Calculated properties

## a-InGaZnO4, O atom (neighbours Ga at 1.88 Å (which has 4 O), Ga at 1.91 Å (4 O), Zn at 2.05 Å (4 O), Zn at 2.23 Å (4 O); 2.73 Å from the defect) at an O vacancy holding two H (charge 0; as two H on metals; the missing O was bonded to 2 Ga and 1 Zn; nearest metals Ga at 1.9 Å, Zn at 2.1 Å, Ga at 2.5 Å, Ga at 3.1 Å and Zn at 3.4 Å)
HSE06 on r²SCAN geometries results
remark: such values missed their lab check; a learned potential made the glass
electric quadrupole coupling constant C_Q of the O-17 nucleus: 4.24 MHz
asymmetry parameter of the nuclear quadrupole interaction: 0.35